BLYP predicts that TaVMo [Imma, orthorhombic] (remark: doubtful: it includes the strain energy of another functional's geometry) has a mixing energy relative to TaV2 and TaMo2 in the Fd-3m structure of -91.92 meV atom⁻¹.